## monoclinic (P21/c) ZrO2 with Ce on 12.5% of the cation sites, stress-free, one quasi-random Zr28Ce4O64 cell
HSE06 results
remark: not checked against measurements
mean optical permittivity: 4.61

## gaseous Co(CO)3(NO)⁻, doublet, anion of: tricarbonyl(nitrosyl)cobalt
ωB97X-D3(BJ) results
highest Hirshfeld spin population on one carbonyl ligand: 0.10
Hirshfeld spin population on the nitrosyl ligand: 1.23